DFT results

crystal; space group; method; result
Ni3PtSi4; P21/m; r2SCAN meta-GGA; "elastic constant (C44) 105 GPa; elastic constant (C55) 132 GPa; elastic constant (C66) 118 GPa; elastic constant (C15) -3.8 GPa; elastic constant (C25) -2.6 GPa; elastic constant (C35) -3.6 GPa"
Na2CePaTe4; P2/m; r2SCAN+rVV10; net magnetic moment 0.4 μB/atom
ZrNiCu4 intermetallic; No. 216; r2SCAN meta-GGA; "absorption of a small sphere in water (400 to 700 nm) 13 μm²/μm³; absorption of a small sphere in water (700 to 1350 nm) 5.0 μm²/μm³"
hafnium vanadium gold nitride Hf2VAuN; No. 123; r2SCAN meta-GGA; largest spin moment within a sphere 1.55 μB
palladium tin silicide Pd5SnSi; No. 123; r2SCAN meta-GGA; "mean Bader charge (Pd) -0.36 e; mean Bader charge (Sn) 0.84 e; mean Bader charge (Si) 0.95 e"
Ag2MgP2S6; No. 15; r2SCAN+rVV10; mean electron effective mass 0.38 m_e
calcium tin sulfide CaSnS3; No. 14; r2SCAN+rVV10; "nearest neighbours (Sn–S) 2.34 Å; nearest neighbours (Ca–S) 2.81 Å"
barium magnesium fluoride Ba2MgF6; No. 164; r2SCAN meta-GGA; "bulk over shear modulus 2.01; longitudinal sound speed 4.97 km/s; transverse sound speed 2.72 km/s; mean sound speed 3.03 km/s; Debye temperature 372 K; minimum lattice thermal conductivity 0.98 W/(m K)"
sodium lithium manganese bromide Na3Li3MnBr8; No. 166; r2SCAN+U+rVV10; volume 24 Å³/atom
Ta6Nb2Au intermetallic; No. 12; r2SCAN meta-GGA; "interband ε2 (3 eV) 15; interband ε2 (5 eV) 15"
titanium tin oxide TiSn4O10; No. 2; r2SCAN meta-GGA; "computed least direct gap slope with log volume -9.29 eV; hydrostatic bulk modulus 208 GPa"
calcium rhodium silver antimonide Ca2Rh4AgSb3; No. 115; r2SCAN meta-GGA; "interband ε2 (3 eV) 9.1; interband ε2 (5 eV) 5.7"
Rb(UO2)2(C2O4)2(OH)·2H2O; No. 11; r2SCAN+U; hole mass (along [10−1]) 1.3 m_e
Co4Sb3As; No. 25; r2SCAN meta-GGA; "mean Bader charge (Co) -0.07 e; mean Bader charge (Sb) 0.20 e; mean Bader charge (As) -0.30 e"
VCrPt3; C2/c; r2SCAN meta-GGA; resistivity times mean free path along worst axis 25.3 ×10⁻¹⁶ Ω m²
AgCuPSe4; No. 82; r2SCAN+rVV10; band centre from the Fermi level (filled shells, Se 4p) -2.97 eV